Calculated properties

r²SCAN ΔSCF on r²SCAN+rVV10 geometries run on bare W(110) slab, O atom (in C8H10O2Ru; bonded to C, and to 2 W of the surface) of the adsorbed product of the step Ru(dmbd)(CO)3 → Ru(dmbd)(CO)2* + CO* (dmbd = 2,3-dimethylbutadiene), at a coverage of 0.88/nm² (remark: not checked against measurements; the product may have lower forms) finished: initial-state part of the O 1s shift (relative to O bonded to C in gaseous Ru(dmbd)(CO)3, after adding the adsorbate-free surface's work function) = 0.03 eV